Q: What does r2SCAN give for lithium diffusing by the vacancy mechanism in RuSi (space group Pm-3m) (occupying the Si lattice site, associated with a missing Si atom)?
A: The net Bader charge of the Li atom in the transition state is 0.82 e, the μ(Li) at the transition state is 0 μB, the relaxation volume at the saddle point is -3.4 Å3 and the d<sub>min</sub>(Li-Ru) at the TS is 2.26 Å.

Q: What does r2SCAN give for Li on Au's site in Au (space group Fm-3m)?
A: The Bader charge on Li is 0.88 e, the magnetic moment on the Li atom is 0 μB and the nearest Li–Au separation is 2.87 Å.

Task: estimate the r2SCAN result for an added Li atom in a-TiSi (largest-void insertion with ionic relaxation, mean of the per-site values) (remark: a learned potential made the glass).
Answer: electrons lost by Li at its resting site (Bader analysis) 0.81 e, Bader volume of Li at rest 2.9 Å3, magnetic moment of Li at rest (not at a saddle point) 0 μB and d<sub>NN</sub> of Li at its relaxed site 2.30 Å

Q: What does r2SCAN give for an interstitial lithium atom (Li<sub>i</sub>) in W<sub>2</sub>C (space group P-31m)?
A: The Bader charge on Li is 0.76 e, the magnetic moment on the Li atom is 0 μB, the trace of the relaxation volume tensor is 6.6 Å3, the nearest Li–C separation is 2.16 Å and the nearest Li–W separation is 2.37 Å.

Q: What does r2SCAN give for Li<sub>i</sub> diffusion in TiC (space group Fm-3m)?
A: The Q<sub>Bader</sub>(Li), lowest-energy state is 0.76 e, the magnetic moment of the lithium atom in the minimum-energy configuration is 0 μB, the ΔV<sub>rel</sub> (ground state) is 8.4 Å3, the shortest Li-C distance in the lowest-energy state is 1.89 Å and the shortest Li-Ti distance in the lowest-energy state is 2.06 Å.

Q: What does r2SCAN (VASP) give for interstitial Li at the I3 (T2) stacking fault on (0001) in Ge (space group P63/mmc) (charge +1)?
A: The Bader charge of Li at the lowest-energy site in or adjacent to the fault is 0.9 e, the minimum Li–Ge separation for the most stable site at or adjacent to the fault is 2.675 Å, the Bader charge of Li far from the fault is 0.9 e and the distance from Li to its nearest Ge neighbor in the bulk-like region far from the fault is 2.678 Å.

Q: What does r2SCAN give for an interstitial lithium atom complexed with germanium incorporated on the silicon sublattice (Li<sub>i</sub>–Ge<sub>Si</sub>) in alpha-quartz SiO<sub>2</sub> (charge +1, atom: Li with 4 O at 1.93 to 1.98 Å and 2 Si at 2.56 to 2.59 Å, part of the defect)?
A: The QTAIM atomic charge of Li in the ground state is 0.87 e.

Task: estimate the r2SCAN result for Li<sub>i</sub> diffusion in MoN (space group Pnma) (a > c > b).
Answer: net Bader charge of the Li atom in the transition state 0.80 e, μ(Li) at the transition state 0 μB, relaxation volume at the saddle point 10.6 Å3, d<sub>min</sub>(Li-N) at the TS 1.73 Å and d<sub>min</sub>(Li-Mo) at the TS 1.97 Å

Task: estimate the r2SCAN result for Li migration by the vacancy mechanism in IrSi (space group Pnma) (on Si's site, paired with a vacancy of Si, axes b < a < c).
Answer: net Bader charge of the Li atom in the transition state 0.83 e, μ(Li) at the transition state 0 μB, relaxation volume at the saddle point -2.1 Å3, d<sub>min</sub>(Li-Si) at the TS 2.35 Å and d<sub>min</sub>(Li-Ir) at the TS 2.43 Å